DFT results

r2SCAN+rVV10 predicts that ZnInNS [Pmn21] (temperature: 300, grain: 20) has a phonon thermal conductivity κph in the direction where it is highest, from the Boltzmann equation with r2SCAN at room temperature of 32.37 W/(m K), a Tr(κL)/3 of the isotopically pure material at room temperature (BTE, r2SCAN functional) of 28.87 W/(m K), a four-phonon scattering fraction for heat-carrying modes at room temperature from the Boltzmann transport equation with r2SCAN of 11.3 %, a Λ50 at room temperature (phonon BTE, r2SCAN) of 226.4 nm, a lattice thermal conductivity along the a axis at room temperature from the Boltzmann transport equation with r2SCAN of 32.37 W/(m K) and a lattice thermal cond. κ_latt ∥ b (T = 300 K, r2SCAN, Boltzmann eq.) of 23.48 W/(m K).

DFT (r2SCAN) gives RaSrCu4O8 (radium strontium copper oxide) [Cmmm] (temperature: 300) a phonon thermal conductivity κph in the direction where it is highest, from the Boltzmann equation with r2SCAN at room temperature of 26.43 W/(m K), a Tr(κL)/3 of the isotopically pure material at room temperature (BTE, r2SCAN functional) of 10.93 W/(m K), a four-phonon scattering fraction for heat-carrying modes at room temperature from the Boltzmann transport equation with r2SCAN of 10.7 %, a Λ50 at room temperature (phonon BTE, r2SCAN) of 14.4 nm, a lattice thermal conductivity along the a axis at room temperature from the Boltzmann transport equation with r2SCAN of 26.43 W/(m K) and a lattice thermal cond. κ_latt ∥ b (T = 300 K, r2SCAN, Boltzmann eq.) of 3.35 W/(m K).

r2SCAN+rVV10 gives KGaGeAs2 [R3m] (temperature: 300) a phonon thermal conductivity κph in the direction where it is highest, from the Boltzmann equation with r2SCAN at room temperature of 7.75 W/(m K), a Tr(κL)/3 of the isotopically pure material at room temperature (BTE, r2SCAN functional) of 6.49 W/(m K), a four-phonon scattering fraction for heat-carrying modes at room temperature from the Boltzmann transport equation with r2SCAN of 11.3 %, a Λ50 at room temperature (phonon BTE, r2SCAN) of 23.3 nm, a lattice thermal conductivity along the a axis at room temperature from the Boltzmann transport equation with r2SCAN of 7.75 W/(m K) and a lattice thermal cond. κ_latt ∥ b (T = 300 K, r2SCAN, Boltzmann eq.) of 7.75 W/(m K).

DFT (r2SCAN) predicts that Ag2BeGeO4 [I-4] has a phonon thermal conductivity κph in the direction where it is highest, from the Boltzmann equation with r2SCAN at room temperature of 1.94 W/(m K).